Simulation summary

crystal	case	functional	remark	result
the reaction Cu(hfac)2* → Cu(hfac)* + hfac* on Al/Cu-terminated η2-CuAl(001) (axes b < c < a)	hfac: hexafluoroacetylacetonate	rev-vdW-DF2	this method puts whole depositions too far uphill	ΔEr (each adsorbed species calculated separately) -1.48 eV
neutral complex [Sb(H₃SiO₄)₂(OH)(H₂O)] in water	seesaw, singlet, ligand bound by 2 O, protonated at O ×6; ligand, in any protonation state: silicate	B3LYP-D4/C-PCM with no outer waters	-	largest harmonic vibrational wave number ν̃ 3815 cm-1